First-principles data

Compound & Space group & Case & Functional & Remark & Result \\
\hline
Al$_{2}$HfSc$_{4}$(0001) surface & R$\bar{3}$m, no. 166 & 14.5 Å thin film & HSE & - & DOS within ~0.2 eV of E$_{F}$ 0.839 states/eV per atom \\
Ga$_{3}$Ir$_{4}$TaCa$_{2}$ & C222, no. 21 & silicon-on-gallium substitution ($\mathrm{Si_{Ga}}$) (4-fold site), 1-in-9 replacement & vdW-DF2 & - & substitution energy E$_{sub}$ -0.19 eV \\
AgY$_{2}$NaSe$_{4}$ & P2/m, no. 10 & neutral yttrium vacancy ($\mathrm{V_{Y}}$) (site 1 of 2), supercell of 32 atoms & r2SCAN+rVV10 & doubtful: the moment doesn't fit the electron count, so bands are partly filled on this k-mesh & computed largest spacing between adjacent energy levels near the Fermi level 1.630 eV; computed ε(lowest unoccupied) − ε(highest occupied) 0.000 eV \\
FeCoZn & I4mm & (110) surface, 10.1 Å film & PBEsol+DMFT & - & computed energy gap 0.00 eV \\
InPdTiZr(110) surface & P4mm, no. 99 & 10.6 Å thin film & HSEsol & - & vacuum work function 4.11 eV \\
CuAgAuY$_{3}$Mg$_{3}$ & P3, no. 143 & neutral antisite gold on the yttrium sublattice ($\mathrm{Au_{Y}}$), supercell size: 27 atoms, reference: pure elements & r²SCAN & - & energy of formation 1.05 eV \\
Nb$_{3}$Te & Pm$\bar{3}$n, no. 223 & arsenic-on-niobium substitution ($\mathrm{As_{Nb}}$), 2.08% As substitution & HISS & doubtful: the cell isn't fully relaxed & DOS within ~0.4 eV of E$_{F}$ 0.409 states/eV per atom \\
Sn$_{2}$Ti$_{2}$SSe$_{7}$ & Cm, no. 8 & free-standing 2D crystal, 2-layer & r2SCAN+D3(BJ) & - & nearest-neighbor distance averaged over all atoms 2.558 Å; vertical distance between the top and bottom atoms 9.241 Å; average layer spacing d$_{avg}$ 6.115 Å \\